DFT results

Mo(EtBz)2/O$_{3}$ thermal ALD process for Mo on Mo(110), doses: 10 Pa for 2 s then 100 Pa for 10 s, with 5 s purges, PhEt: ethylbenzene
functional: a mean-field microkinetic model on optB88-vdW//rev-vdW-DF2 (worse than guessing on published processes)
remark: this model missed its lab check; the model has no sink for the precursor's carbon, so any that stays limits growth; no sign that the precursor is stable; saturation is unsure, as dense layers rebuild the surface
highest temperature of the ALD window (scanned from 50 to 400 °C): 400 °C

amorphous multicomponent oxide with In, Ga and Zn cations in a mole ratio of 3:1:2, O atom (bonded to 2 In and 1 Ga; 3.05 Å from the defect) at interstitial H (charge -1; as H on metal; nearest metals In at 1.7 Å, In at 3.1 Å, In at 3.3 Å, Ga at 3.6 Å and Zn at 3.7 Å)
functional: r2SCAN
remark: not checked against measurements; a learned potential made the glass; usually not the lowest form at this charge; without the cell's charged background, about 0.2 eV higher per unit of positive charge; with the core hole its sign may differ
initial-state O 1s binding-energy shift (relative to its element's mean in the defect-free film): -0.12 eV
initial-state O 1s binding-energy shift (relative to the same atom without the defect): -0.05 eV